Y2CoRu3P4 (space group C222), -1% biaxial strain in the (001) plane by r²SCAN -> lattice constant a 5.544 Å, lattice constant b 9.512 Å, lattice constant c 5.628 Å, density 7.428 g/cm³, mean distance to the nearest neighbour 2.436 Å, shortest distance from Co to its first shell of neighbours 2.284 Å
monoclinic CsKO3Sn2 (space group C2), lattice fixed to that of CsKPb2O3 by GGA-PBEsol -> static dielectric constant 11.4
BaMgGa2Al (space group I-4m2) by LDA -> density of states within about 0.2 eV of the Fermi level 0.364 states/eV per atom
B19 AuTi martensite, biaxially strained by -3% in the (100) plane, cell otherwise fixed by r²SCAN -> calculated band gap 0.00 eV
AgPd (space group I41/amd) by LAK (remark: doubtful) -> mean Fermi velocity 6.187 10⁵ m/s
tetragonal GaMo2Ta (space group P4/mmm) by MS-PBEl -> volume 15.9 Å³ per atom
BeSn2ZnTe4 (space group C2/m) by PET-MAD-S 1.6 (machine-learned potential) (remark: without LO-TO splitting) -> highest zone-center phonon frequency 224 cm⁻¹
tetragonal CdGeRu3Si (space group I4/mmm) by PET-OMat-S (machine-learned potential) -> bulk modulus 177 GPa
orthorhombic C4MoTa2Zr (space group Pmmm) by HSE06 -> calculated band gap 0.00 eV
trigonal BaMgO8Si2Sr2 (space group P-3m1), lattice fixed to that of BaCa2MgSi2O8 by GGA-PBEsol (remark: without LO-TO splitting) -> highest zone-center phonon frequency 1043 cm⁻¹
monoclinic As2MgPb2 (space group C2/m) by GGA-PBEsol -> lattice constant a 7.102 Å, lattice constant b 4.113 Å, lattice constant c 9.160 Å, density 7.568 g/cm³, mean distance to the nearest neighbour 2.820 Å, mean distance from Pb to its 3 nearest neighbours 2.839 Å
MgSc2Zr (space group P4/mmm) by GGA-PBEsol -> volume 22.8 Å³ per atom
rhombohedral Mo4Ti3 (space group R-3m) by HSE06 -> density of states within about 0.2 eV of the Fermi level 0.904 states/eV per atom
cubic AlLa (space group Pm-3m), lattice fixed to that of MgLa by BEEF-vdW -> density of states within about 0.2 eV of the Fermi level 0.514 states/eV per atom, mean Fermi velocity 4.396 10⁵ m/s, Drude plasma energy (mean over directions) 3.058 eV, resistivity times mean free path, ρλ (mean over directions) 28.87 10⁻¹⁶ Ω m²
rhombohedral magnesium carbodiimide (MgCN2) (space group R-3m), +2% (11-20) biaxial strain by r²SCAN (remark: without LO-TO splitting) -> highest zone-center phonon frequency 2145 cm⁻¹
orthorhombic Ca2PbSb2 (space group Immm) by LDA -> volume 28.3 Å³ per atom
monoclinic Ag2SSiTe3Zn (space group Cm), lattice fixed to that of Ag2CdSiSTe3 by PET-OMAD-S (machine-learned potential) -> lowest optical phonon at the zone centre (negative if imaginary) 35.72 cm⁻¹
monoclinic S3SeTi2 (space group Pm) by vdW-DF-cx -> formation energy -1.47 eV per atom
rhombohedral GeHfO3 (space group R3m) by GGA-PBEsol -> static dielectric constant 15.2
orthorhombic manganese monoselenide (MnSe) (space group Cmc21) by HSE06 -> largest spin moment on one atom 4.397 μB
orthorhombic Cu2S3Si (space group Imm2) by PET-OMat-S (machine-learned potential) -> formation energy -0.44 eV per atom
rocksalt calcium monoselenide, uniaxial strain ∥ [111]: +0.5% by DD-RSH-CAM -> calculated band gap 3.55 eV [measured: unstrained CaSe (NaCl structure, Fm-3m): band gap = 3.85 eV (2 K, indirect, X-Gamma)]
cubic AlCuPdZr (space group F-43m) by GGA-PBEsol (remark: without LO-TO splitting) -> highest zone-center phonon frequency 252 cm⁻¹
rhombohedral hafnium(IV) sulfide (HfS2) (space group R-3m) by HSE06 -> calculated smallest direct gap 2.866 eV
Cu2GeSe3 (space group Imm2), on the lattice of Cu2GeS3 by LDA -> density of states within about 0.2 eV of the Fermi level 0.092 states/eV per atom
rhombohedral F6HfSr (space group R-3m) by DD-r2SCANH -> calculated band gap 12.21 eV
monoclinic AgRbS2Zn (space group C2/c) by rVV10 -> hole mass (harmonic mean over directions) 0.344 m_e
tetragonal GaPd5Se (space group P4/mmm) by GGA-PBEsol -> calculated band gap 0.00 eV
tetragonal B2Co2Y (space group I4/mmm) by LDA (VWN) -> density of states within about 0.2 eV of the Fermi level 0.334 states/eV per atom
trigonal CdIr2Sn2 (space group P-3m1), +1% (0001) biaxial strain by HSE06 -> volume 19.5 Å³ per atom
monoclinic gallium orthovanadate (GaVO4) (space group P2/c) by HSE06 -> formation energy -2.12 eV per atom
4H-stannic sulfide, under 4.5 GPa pressure by rev-vdW-DF2 -> calculated smallest direct gap 1.120 eV [measured: SnS2 (CdI2 type, P-3m1) at ambient pressure: smallest direct gap = 2.88 eV (single crystal, forbidden direct transitions, optical absorption)]